{"formula": "spinel zinc iron oxide", "sg": "Fd-3m", "xc": "GGA-PBE", "highest vibrational frequency at Γ including longitudinal-transverse optical splitting [cm-1]": 590}